At the r2SCAN level, Pb4MgS2Se3 in R-3m shows an electron effective mass of 0.26 m_e.
According to r2SCAN, HfTaCN in P3m1 (on the lattice of HfMoCN) has a mean distance to the nearest neighbour of 2.218 Å and a mean distance from the Ta site to its 6 nearest neighbours of 2.230 Å.
At the HSE06 level, CdPb₅SeTe₅ in P3m1 shows a calculated smallest direct gap of 1.243 eV and a hole mass (harmonic mean over directions) of 0.233 m_e.
At the r2SCAN level, Al₃NiPt₂ in P4/mmm shows a volume of 13.5 Å³/atom.